Simulation summary

crystal & space group & method & E$_{form}$ [eV per atom] \\
\hline
chalcopyrite lithium indium telluride & No. 122 & r²SCAN & -0.78 \\
Cs3In8Pb & I-4m2 & r²SCAN & -0.23 \\